Simulation summary

crystal; symmetry; case; functional; remark; ionization potential [eV]
SnAt2; -; 2D slab; GGA-PBEsol; -; 5.36
MgGa2GeO6; C2/c; (100) surface, 8.3 Å film; HSE; -; 8.47
MoWS3Se; -; neutral Se vacancy defect in a sheet, 36-atom simulation cell; optB86b-vdW; doubtful; 6.00
HfSn2SiO6; No. 146; 2D slab, number of layers: 3; r2SCAN+rVV10; doubtful; 4.81